{"compound": "amorphous Al2O3 with 7.2 OH/nm²", "system": "reaction O-H* + Hf(NEtMe)4 → O-Hf(NEtMe)3* + HNEtMe (Hf(NEtMe)4 = tetrakis(ethylmethylamido)hafnium), at a gas pressure of 10 Pa, in a 2.22 nm² simulation cell", "method": "transition-state theory on HSE06-D3(BJ)//r²SCAN+rVV10", "remark": "r2SCAN+rVV10 missed its lab check on sticking probabilities; an upper limit; no saddle was found; one patch of a glass that a learned potential made; the slab has a lower form; with estimated vibrations", "log10 of the reaction probability at 250 °C": 0.0}
{"compound": "clean (110) facet of W", "system": "reaction SiH2I2 → SiH2I* + I* at a full inhibitor layer of (dimethylamino)trimethylsilane (bound by SiMe3(NMe2) → SiC5H14N* + ½ H2; 2.0 per nm²), less one molecule per cell,, at a gas pressure of 10 Pa, in a 1.48 nm² simulation cell", "method": "transition-state theory on r²SCAN+rVV10", "remark": "not checked against measurements; an upper limit; with estimated vibrations", "log10 of the reaction probability at 400 °C": 0.0}